First-principles data

W4Te7S (space group Pm), +0.75% biaxial strain in the (001) plane by rVV10 → N(E) within ~0.4 eV of E_F 0.306 states/eV per atom, elastic strain energy 1.490 meV/atom, average in-plane normal stress (+ tensile, − compressive) 1.111 GPa
Mn3Fe3PdNi (space group Cmcm, #63) by r2SCAN meta-GGA → N(E) within ~0.4 eV of E_F 0.767 states/eV per atom, near-E_F spin polarization -42.51 %, largest atomic spin magnetic moment 3.492 μB
NbW3S3Se5 (space group P3m1, #156) by r²SCAN-L → N(E) within ~0.4 eV of E_F 0.257 states/eV per atom
SnSeTe (space group P1, #1), in the WSeTe lattice by r²SCAN+D3(BJ) → N(E) within ~0.4 eV of E_F 0.388 states/eV per atom